Computed values

Al(CH3)2F* → Al(CH3)F* + CH3* on Al/Rh-terminated RhAl(110); rev-vdW-DF2; Al-C bond length in the transition state (breaking bond): 3.07 Å; magnitude of the imaginary vibrational wavenumber at the saddle point, slab kept rigid: 26 cm⁻¹; net atomic Bader charges summed over the adsorbate in the transition state: 0.07 e; zero-point energy correction to the forward activation energy: -0.04 eV
reaction Al(C2H5)(MeCp)* → Al(C2H5)* + (MeCp)* on Al/Sc-terminated Al3Sc(111); rev-vdW-DF2; Al-C bond length in the transition state (breaking bond): 2.30 Å; magnitude of the imaginary vibrational wavenumber at the saddle point, slab kept rigid: 27 cm⁻¹; net atomic Bader charges summed over the adsorbate in the transition state: -0.40 e; zero-point energy correction to the forward activation energy: 0.00 eV
Al(C2H5)2F* → Al(C2H5)F* + C2H5* on Al/Ni-terminated NiAl(110); rev-vdW-DF2; Al-C bond length in the transition state (breaking bond): 2.81 Å; magnitude of the imaginary vibrational wavenumber at the saddle point, slab kept rigid: 95 cm⁻¹; net atomic Bader charges summed over the adsorbate in the transition state: -0.29 e; zero-point energy correction to the forward activation energy: 0.00 eV
the reaction AlH(CH3)2* → AlH(CH3)* + CH3* on Al-terminated θ-CuAl2(001) precovered with 2.2 acac per nm², 1.83 nm² cell, acac: acetylacetonate; rev-vdW-DF2 (remark: the layer has a lower arrangement that the search missed; the surface itself rearranges; counts from the reactant's rearranged layer); Al-C bond length in the transition state (breaking bond): 2.58 Å; magnitude of the imaginary vibrational wavenumber at the saddle point, slab kept rigid: 84 cm⁻¹; net atomic Bader charges summed over the adsorbate in the transition state: -0.49 e; zero-point energy correction to the forward activation energy: -0.01 eV
the reaction Al(CH3CH(CH2)CH3)Cl2* → AlCl2* + CH3CH(CH2)CH3* on Al-terminated Al3Ta(110); rev-vdW-DF2; Al-C bond length in the transition state (breaking bond): 2.70 Å; magnitude of the imaginary vibrational wavenumber at the saddle point, slab kept rigid: 82 cm⁻¹; net atomic Bader charges summed over the adsorbate in the transition state: -1.10 e; zero-point energy correction to the forward activation energy: 0.00 eV
Al(C2H5)3Cl* + TiCl3* -> Al(C2H5)2Cl* + Ti(C2H5)Cl3* on γ-TiAl(110) with Al termination; rev-vdW-DF2 (remark: the barrier may be too low, as DFT didn't follow the whole path); Al-C bond length in the transition state (breaking bond): 2.18 Å; C···Ti distance in the TS geometry (bond making): 3.51 Å; magnitude of the imaginary vibrational wavenumber at the saddle point, slab kept rigid: 252 cm⁻¹; net atomic Bader charges summed over the adsorbate in the transition state: -1.92 e; zero-point energy correction to the forward activation energy: -0.01 eV